Simulation summary

Q: What does DFT-r2SCAN give for Mn2GaSi (P4/mmm)?
A: The calculated density is 6.65 g/cm^3, the signed distance to the hull of all other phases (positive above) is 94 meV atom⁻¹, the cohesive energy is 3.70 eV/atom and the N(E_F) is 0.54 per eV per atom.

Q: What does r2SCAN+D4 give for tellurium (Pm-3m)?
A: The calculated density is 6.63 g/cm^3, the signed distance to the hull of all other phases (positive above) is 73 meV atom⁻¹ and the N(E_F) is 0.54 per eV per atom.
In experiments on Te (amorphous), the density is 6 g/cm³ (293 K).